{"compound": "Al(hfac) adsorbed on Al/Cu-terminated η2-CuAl(001) (axes b < c < a)", "system": "hfac: hexafluoroacetylacetonate", "method": "rev-vdW-DF2", "largest C-C bond length inside the adsorbate [angstrom]": 1.52, "largest C-F bond length inside the adsorbate [angstrom]": 1.36}